Simulation summary

Formula, Symmetry, Method, Result, measured
rhombohedral AgCaTeBr, R-3m, r2SCAN+rVV10, DOS effective mass md* of the conduction band 0.30 m_e; effective density of states at the conduction band edge at 300 K 4.1e+18 cm⁻³; energy difference between the first and second conduction bands 0.73 eV; valence-band hole effective mass 1.3 m_e; mdh* 2.6 m_e; effective density of states in the valence band at 300 K 1e+20 cm⁻³, -
monoclinic MnSO4, C2/c, r2SCAN+U, DOS effective mass md* of the conduction band 0.74 m_e; effective density of states at the conduction band edge at 300 K 1.6e+19 cm⁻³; energy offset of the next same-spin conduction band 0.48 eV; valence-band hole effective mass 6.7 m_e; mdh* 8.4 m_e; effective density of states in the valence band at 300 K 6.1e+20 cm⁻³, -
tetragonal Tc2Sr3O7, I4/mmm, r²SCAN, DOS effective mass md* of the conduction band 7.3 m_e; effective density of states at the conduction band edge at 300 K 5e+20 cm⁻³; energy offset of the next same-spin conduction band 0.00 eV; valence-band hole effective mass 1.7 m_e; mdh* 4.5 m_e; effective density of states in the valence band at 300 K 2.4e+20 cm⁻³, -
monoclinic SnNiAg2F8, P2/m, r2SCAN+U, DOS effective mass md* of the conduction band 0.56 m_e; effective density of states at the conduction band edge at 300 K 1.1e+19 cm⁻³; energy offset of the next same-spin conduction band 1.45 eV; valence-band hole effective mass 9.3 m_e; mdh* 16 m_e; effective density of states in the valence band at 300 K 1.6e+21 cm⁻³, -
monoclinic NiP4O11, P2_1/c, r2SCAN+U, DOS effective mass md* of the conduction band 8.6 m_e; effective density of states at the conduction band edge at 300 K 6.3e+20 cm⁻³; energy offset of the next same-spin conduction band 0.00 eV; ΔE from CBM to opposite-spin CBM 0.60 eV; valence-band hole effective mass 6.5 m_e; mdh* 6.1 m_e, -
tetragonal ZnAgRb2F6, I4/mmm, r²SCAN, DOS effective mass md* of the conduction band 5.6 m_e; effective density of states at the conduction band edge at 300 K 3.3e+20 cm⁻³; energy offset of the next same-spin conduction band 4.39 eV; valence-band hole effective mass 1.6 m_e; mdh* 2.2 m_e; effective density of states in the valence band at 300 K 8.1e+19 cm⁻³, -
hexagonal ErGdH2Br4, P-6m2, r2SCAN+rVV10, DOS effective mass md* of the conduction band 26 m_e; effective density of states at the conduction band edge at 300 K 3.2e+21 cm⁻³; energy offset of the next same-spin conduction band 0.00 eV; valence-band hole effective mass 1.6 m_e; mdh* 2.0 m_e; effective density of states in the valence band at 300 K 7.3e+19 cm⁻³, -
monoclinic TiCe2Ca3P6, C2/m, r²SCAN, DOS effective mass md* of the conduction band 1.1 m_e; effective density of states at the conduction band edge at 300 K 2.8e+19 cm⁻³; energy difference between the first and second conduction bands 0.10 eV; valence-band hole effective mass 0.92 m_e; mdh* 1.5 m_e; effective density of states in the valence band at 300 K 4.5e+19 cm⁻³, -
schafarzikite-type MnSb2O4, -, r2SCAN+U, DOS effective mass md* of the conduction band 1.2 m_e; effective density of states at the conduction band edge at 300 K 3.2e+19 cm⁻³; energy offset of the next same-spin conduction band 0.01 eV; valence-band hole effective mass 4.8 m_e; mdh* 12 m_e; effective density of states in the valence band at 300 K 1.1e+21 cm⁻³, -
C8H20Br2N2, P21/c, r2SCAN+rVV10, DOS effective mass md* of the conduction band 1.6 m_e; effective density of states at the conduction band edge at 300 K 5e+19 cm⁻³; energy difference between the first and second conduction bands 0.06 eV; valence-band hole effective mass 4.6 m_e; mdh* 5.8 m_e; effective density of states in the valence band at 300 K 3.5e+20 cm⁻³, -
cubic PbCs2Cl6, Fm-3m, r2SCAN+rVV10, DOS effective mass md* of the conduction band 0.48 m_e; effective density of states at the conduction band edge at 300 K 8.2e+18 cm⁻³; valence-band hole effective mass 2.5 m_e; mdh* 8.7 m_e; effective density of states in the valence band at 300 K 6.5e+20 cm⁻³; valence-band separation Ev1 − Ev2 0.00 eV, -
CaAgCu2F8, I-4, r²SCAN, DOS effective mass md* of the conduction band 4.6 m_e; effective density of states at the conduction band edge at 300 K 2.5e+20 cm⁻³; energy offset of the next same-spin conduction band 2.14 eV; ΔE from CBM to opposite-spin CBM 1.26 eV; valence-band hole effective mass 44 m_e; mdh* 29 m_e, -
triclinic C6H12N5NaO5, P-1, r2SCAN+rVV10, DOS effective mass md* of the conduction band 8.7 m_e; effective density of states at the conduction band edge at 300 K 6.4e+20 cm⁻³; energy difference between the first and second conduction bands 0.00 eV; valence-band hole effective mass 12 m_e; mdh* 12 m_e; effective density of states in the valence band at 300 K 1.1e+21 cm⁻³, -
orthorhombic Pu2RbO7, Imma, r²SCAN, DOS effective mass md* of the conduction band 4.0 m_e; effective density of states at the conduction band edge at 300 K 2e+20 cm⁻³; energy offset of the next same-spin conduction band 0.23 eV; ΔE from CBM to opposite-spin CBM 0.44 eV; valence-band hole effective mass 4.0 m_e; mdh* 3.3 m_e, -
54R-ZnS, -, r²SCAN, DOS effective mass md* of the conduction band 0.20 m_e; effective density of states at the conduction band edge at 300 K 2.3e+18 cm⁻³; energy difference between the first and second conduction bands 0.02 eV; valence-band hole effective mass 1.4 m_e; mdh* 1.9 m_e; effective density of states in the valence band at 300 K 6.6e+19 cm⁻³, ZnS (phase not stated): hole mass = 0.59 m_e
monoclinic SnZnBi2O6, P2_1/c, r²SCAN, DOS effective mass md* of the conduction band 2.1 m_e; effective density of states at the conduction band edge at 300 K 7.6e+19 cm⁻³; energy difference between the first and second conduction bands 0.06 eV; valence-band hole effective mass 3.0 m_e; mdh* 8.2 m_e; effective density of states in the valence band at 300 K 5.9e+20 cm⁻³, -
tetragonal Rb4GeS4, P4_2/nmc, r2SCAN+rVV10, DOS effective mass md* of the conduction band 0.44 m_e; effective density of states at the conduction band edge at 300 K 7.4e+18 cm⁻³; energy difference between the first and second conduction bands 0.16 eV; valence-band hole effective mass 8.4 m_e; mdh* 8.6 m_e; effective density of states in the valence band at 300 K 6.4e+20 cm⁻³, -
triclinic NaUO6As, P-1, r²SCAN, DOS effective mass md* of the conduction band 36 m_e; effective density of states at the conduction band edge at 300 K 5.4e+21 cm⁻³; energy difference between the first and second conduction bands 0.15 eV; valence-band hole effective mass 6.9 m_e; mdh* 7.0 m_e; effective density of states in the valence band at 300 K 4.6e+20 cm⁻³, -
Lu2NiGeO6, R-3, r2SCAN+U, DOS effective mass md* of the conduction band 5.3 m_e; effective density of states at the conduction band edge at 300 K 3e+20 cm⁻³; energy offset of the next same-spin conduction band 0.19 eV; valence-band hole effective mass 2.3 m_e; mdh* 4.2 m_e; effective density of states in the valence band at 300 K 2.2e+20 cm⁻³, -
monoclinic CuCaP2O7, P2_1/c, r²SCAN, DOS effective mass md* of the conduction band 23 m_e; effective density of states at the conduction band edge at 300 K 2.8e+21 cm⁻³; energy offset of the next same-spin conduction band 0.02 eV; valence-band hole effective mass 6.0 m_e; mdh* 9.1 m_e; effective density of states in the valence band at 300 K 6.8e+20 cm⁻³, -
rhombohedral Li8SbS6, R-3, r²SCAN, DOS effective mass md* of the conduction band 2.0 m_e; effective density of states at the conduction band edge at 300 K 7.2e+19 cm⁻³; energy offset of the next same-spin conduction band 2.71 eV; valence-band hole effective mass 15 m_e; mdh* 13 m_e; effective density of states in the valence band at 300 K 1.1e+21 cm⁻³, -
hexagonal BaBr2, P-62m, r2SCAN+rVV10, DOS effective mass md* of the conduction band 0.57 m_e; effective density of states at the conduction band edge at 300 K 1.1e+19 cm⁻³; energy difference between the first and second conduction bands 0.91 eV; valence-band hole effective mass 2.2 m_e; mdh* 9.2 m_e; effective density of states in the valence band at 300 K 7e+20 cm⁻³, -
tetragonal WCu2Se4, P-42m, r2SCAN+rVV10, DOS effective mass md* of the conduction band 1.5 m_e; effective density of states at the conduction band edge at 300 K 4.7e+19 cm⁻³; energy difference between the first and second conduction bands 0.60 eV; valence-band hole effective mass 1.0 m_e; mdh* 2.5 m_e; effective density of states in the valence band at 300 K 1e+20 cm⁻³, -
monoclinic C13H14N4OS, P2_1, r2SCAN+rVV10, DOS effective mass md* of the conduction band 4.8 m_e; effective density of states at the conduction band edge at 300 K 2.6e+20 cm⁻³; energy difference between the first and second conduction bands 0.00 eV; valence-band hole effective mass 32 m_e; mdh* 20 m_e; effective density of states in the valence band at 300 K 2.3e+21 cm⁻³, -
cubic Au3Y3Sb4, I-43d, r²SCAN, DOS effective mass md* of the conduction band 0.50 m_e; effective density of states at the conduction band edge at 300 K 8.8e+18 cm⁻³; energy difference between the first and second conduction bands 0.00 eV; valence-band hole effective mass 1.1 m_e; mdh* 5.0 m_e; effective density of states in the valence band at 300 K 2.8e+20 cm⁻³, -
monoclinic WAcO4F, C2/m, r²SCAN, DOS effective mass md* of the conduction band 1.5 m_e; effective density of states at the conduction band edge at 300 K 4.6e+19 cm⁻³; energy difference between the first and second conduction bands 0.27 eV; valence-band hole effective mass 20 m_e; mdh* 13 m_e; effective density of states in the valence band at 300 K 1.1e+21 cm⁻³, -
cubic ScTlFr2Br6, Fm-3m, r2SCAN+rVV10, DOS effective mass md* of the conduction band 9.9 m_e; effective density of states at the conduction band edge at 300 K 7.8e+20 cm⁻³; energy difference between the first and second conduction bands 0.00 eV; valence-band hole effective mass 0.76 m_e; mdh* 1.8 m_e; effective density of states in the valence band at 300 K 5.9e+19 cm⁻³, -
orthorhombic PuNpSc2O8, Cmmm, r²SCAN, DOS effective mass md* of the conduction band 7.9 m_e; effective density of states at the conduction band edge at 300 K 5.5e+20 cm⁻³; energy offset of the next same-spin conduction band 0.08 eV; ΔE from CBM to opposite-spin CBM 0.33 eV; valence-band hole effective mass 5.2 m_e; mdh* 7.0 m_e, -
CsCrP2Se2S5, C2, r2SCAN+rVV10, DOS effective mass md* of the conduction band 8.2 m_e; effective density of states at the conduction band edge at 300 K 5.9e+20 cm⁻³; energy offset of the next same-spin conduction band 0.02 eV; valence-band hole effective mass 6.5 m_e; mdh* 5.6 m_e; effective density of states in the valence band at 300 K 3.4e+20 cm⁻³, -
hexagonal LaBaSi4N7, P6_3mc, r²SCAN, DOS effective mass md* of the conduction band 0.45 m_e; effective density of states at the conduction band edge at 300 K 7.6e+18 cm⁻³; energy difference between the first and second conduction bands 0.53 eV; valence-band hole effective mass 2.1 m_e; mdh* 5.0 m_e; effective density of states in the valence band at 300 K 2.8e+20 cm⁻³, -
tetragonal HfBa2O4, I4/mmm, r²SCAN, DOS effective mass md* of the conduction band 0.56 m_e; effective density of states at the conduction band edge at 300 K 1.1e+19 cm⁻³; energy difference between the first and second conduction bands 0.16 eV; valence-band hole effective mass 1.8 m_e; mdh* 5.0 m_e; effective density of states in the valence band at 300 K 2.8e+20 cm⁻³, -
monoclinic RbZnH2Se2O6Cl, P2/c, r²SCAN, DOS effective mass md* of the conduction band 1.4 m_e; effective density of states at the conduction band edge at 300 K 4.1e+19 cm⁻³; energy difference between the first and second conduction bands 0.12 eV; valence-band hole effective mass 6.3 m_e; mdh* 5.8 m_e; effective density of states in the valence band at 300 K 3.5e+20 cm⁻³, -